Calculated properties

compound	system	method	remark	absolute height of the 1st of 2 peaks in the oxygen K-edge absorption spectrum [Mb]	O K-edge absorption cross section at the 2nd of 2 peaks [Mb]
a-InGaO (In:Ga = 3:1)	O atom (neighbours In at 2.06 Å (which has 5 O), In at 2.07 Å (6 O), In at 2.10 Å (6 O)), no defects, quench #4, broadening = 1 eV, energy calibrated to expt. ZnO peak	r2SCAN with a full core hole	not checked against measurements; a learned potential made the glass	1.03	0.92